{"formula": "cotunnite-type calcium dihydride(010) surface", "sg": "Pnma, No. 62", "case": "8.8 Å thick film", "xc": "SCAN", "VBM depth below vacuum [eV]": 4.7}
{"formula": "AsSbSeTe2", "sg": "R3m, No. 160", "xc": "PET-OMAD-S+D3(BJ) (machine-learned potential)", "enthalpy of formation [eV/atom]": -0.1}